crystal	space group	method	result
La4Pt2O	I4/mmm	r²SCAN	formation energy per atom -1.57 eV atom⁻¹
Al₅Ir₆Hf	Immm, orthorhombic	r²SCAN	minimum iridium–aluminum bond distance d_min 2.59 Å; minimum hafnium–iridium bond distance d_min 2.70 Å
Mg₂Rb₂O₃	P2₁/c, monoclinic	r²SCAN	minimum magnesium–oxygen bond distance d_min 1.98 Å; minimum rubidium–oxygen bond distance d_min 2.67 Å
SnInTe₂	R3̄m, rhombohedral	r²SCAN+rVV10	bandwidth of hyperbolic dispersion 0.00 eV; avg. Im ε_inter for λ from 800 to 2500 nm 17
Ti₂HfS	Cmcm, orthorhombic	r²SCAN	CIE 1976 lightness 77; CIE a* 0.00; colour coordinate b* 3; chroma C* 3
Zn₃Cu₂Zr	P6₃/mmc, hexagonal	r²SCAN	CIE 1976 lightness 79; CIE a* 3; colour coordinate b* 11; chroma C* 11
Ba4SbAsO	Cmcm	r²SCAN+rVV10 shifted to the HSE06 gap	long-wavelength refractive index 2.79; optical permittivity ε_opt 7.79; refractive index at 589 nm 3.30; long-wavelength Δn 0.062; Δn(589 nm) 0.301; E_onset (direct absorption, α = 1/μm) 1.23 eV
Al₄Ca₃Si₂	C2/m, monoclinic	r²SCAN	optical absorption per unit volume of a small spherical particle in water between 400 and 700 nm 12 μm²/μm³; optical absorption per unit volume of a small spherical particle in water between 700 and 1350 nm 6.3 μm²/μm³
GaLuSe₂	R3̄m, rhombohedral	r²SCAN + SOC	bandgap (r2SCAN, SOC included) 0.60 eV
SrI₂·6H₂O	P321, trigonal	r²SCAN+rVV10	mn* parallel to the (001) plane 0.38 m0; me* along c 0.42 m0
Al₂PtCa	R3m, rhombohedral	r²SCAN	CIE 1976 lightness 80; CIE a* -9; colour coordinate b* 17; chroma C* 19
CsZr₂P₃O₁₂	R3̄c, rhombohedral	r²SCAN	theoretical smallest direct band-gap energy Eg,dir 5.20 eV
AlIr₆Ti₅	Immm, orthorhombic	r²SCAN	electronic density of states at the Fermi level N(EF) 0.52 per eV per atom
Bi₁₁Ba₁₃O₃₆	P1̄, triclinic	r²SCAN	minimum bismuth–oxygen bond distance d_min 2.04 Å; minimum barium–oxygen bond distance d_min 2.48 Å
Ra₂N₂H	C2/c, monoclinic	r²SCAN	formation energy per atom -0.50 eV atom⁻¹
Ga₅Cu₄Ca₂	Immm, orthorhombic	r²SCAN	minimum copper–gallium bond distance d_min 2.50 Å; minimum calcium–copper bond distance d_min 2.95 Å